According to rev-vdW-DF2, an ordered monolayer of the carboxylic acid C13H23F3O2 (R-COOH → RCOO* + ½ H2, R = 12,12,12-trifluorododecyl) on W(110) (clean surface) (molecules packed at 3.54 per nm², 1 to a cell) (remark: this kind of calculation missed its lab check; a carboxylate has bent over, and binds through its carbon too) has a monolayer thickness (from the uncoated surface's top atom to the molecules', not counting H) of 12.9 Å.

According to rev-vdW-DF2, an ordered monolayer of the silanetriol C4H12O3Si (O-H* + R-Si(OH)3 → O-Si(OH)2R* + H2O, R = butyl) on m-HfO₂(1̄11) (hydroxylated, terminal OH 2.3/nm², bridging OH 2.3/nm²) (molecules packed at 2.29 per nm², 1 to a cell) (remark: this kind of calculation missed its lab check; the silanes aren't cross-linked; protons moved, so the layer isn't quite the equation's product; includes a rearrangement of the surface) has a monolayer thickness (from the uncoated surface's top atom to the molecules', not counting H) of 3.2 Å.

According to rev-vdW-DF2, an ordered monolayer of the amine C18H39N (R-NH2 → RNH2*, R = octadecyl) on unfunctionalized MgO(100) (molecules packed at 3.25 per nm², 2 to a cell) (remark: this kind of calculation missed its lab check) has a monolayer thickness (from the uncoated surface's top atom to the molecules', not counting H) of 15.1 Å.

At the rev-vdW-DF2 level, an ordered monolayer of the phosphonic acid C10H6F17O3P (R-PO(OH)2 → RPO3H* + ½ H2, R = 1H,1H,2H,2H-perfluorodecyl) on Ru(0001) (clean surface) (molecules packed at 2.65 per nm², 1 to a cell) (remark: this kind of calculation missed its lab check) shows a monolayer thickness (from the uncoated surface's top atom to the molecules', not counting H) of 12.9 Å.

At the rev-vdW-DF2 level, an ordered monolayer of the silanetriol C4H12O3Si (O-H* + R-Si(OH)3 → O-Si(OH)2R* + H2O, R = butyl) on 4H-SiC(0001):OH, with a 1:1 ratio of OH to top-layer Si atoms (molecules packed at 4.07 per nm², 1 to a cell) (remark: this kind of calculation missed its lab check; on the hexagonally stacked one of this polytype's two terraces; the silanes aren't cross-linked) shows a monolayer thickness (from the uncoated surface's top atom to the molecules', not counting H) of 6.4 Å.

At the rev-vdW-DF2 level, an ordered monolayer of the alkyne C20H38 (R-C≡CH → RCC* + ½ H2, R = octadecyl) on Ir(111) (clean surface) (molecules packed at 5.24 per nm², 1 to a cell) (remark: this kind of calculation missed its lab check) shows a monolayer thickness (from the uncoated surface's top atom to the molecules', not counting H) of 25.0 Å.

At the rev-vdW-DF2 level, an ordered monolayer of the sulfonic acid C10H5F17O3S (R-SO3H → RSO3* + H*, R = 1H,1H,2H,2H-perfluorodecyl, H* on a surface anion) on bare wurtzite ZnO(10-10) (2.98 molecules per nm², 1 per cell) (remark: this kind of calculation missed its lab check) shows a monolayer thickness (from the uncoated surface's top atom to the molecules', not counting H) of 13.5 Å.

According to rev-vdW-DF2, an ordered monolayer of the thiol C18H38S (R-SH → RS* + H*, R = octadecyl, H* on a surface anion) on bare β-Ga2O3(010) (1.46 molecules per nm², 1 per cell) (remark: this kind of calculation missed its lab check; includes a rearrangement of the surface) has a monolayer thickness (from the uncoated surface's top atom to the molecules', not counting H) of 7.5 Å.

According to rev-vdW-DF2, an ordered monolayer of the thiol C7H8S (R-SH → RS* + H*, R = benzyl, H* on a surface anion) on bare monoclinic ZrO2(-111) (4.51 molecules per nm², 2 per cell) (remark: this kind of calculation missed its lab check; protons moved, so the layer isn't quite the equation's product) has a monolayer thickness (from the uncoated surface's top atom to the molecules', not counting H) of 6.4 Å.

According to rev-vdW-DF2, an ordered monolayer of the thiol C7H8S (R-SH → RS* + ½ H2, R = benzyl) on Pt(111) (clean surface) (molecules packed at 3.75 per nm², 1 to a cell) (remark: this kind of calculation missed its lab check) has a monolayer thickness (from the uncoated surface's top atom to the molecules', not counting H) of 6.2 Å.

At the rev-vdW-DF2 level, an ordered monolayer of the carboxylic acid C7H6O2 (R-COOH → RCOO* + ½ H2, R = phenyl) on bare TiC(100) (4.29 molecules per nm², 2 per cell) (remark: this kind of calculation missed its lab check) shows a monolayer thickness (from the uncoated surface's top atom to the molecules', not counting H) of 6.9 Å.

At the rev-vdW-DF2 level, an ordered monolayer of the alkyne C10H18 (R-C≡CH → RCC* + ½ H2, R = octyl) on Ta(110) (clean surface) (molecules packed at 3.72 per nm², 2 to a cell) (remark: this kind of calculation missed its lab check) shows a monolayer thickness (from the uncoated surface's top atom to the molecules', not counting H) of 8.7 Å.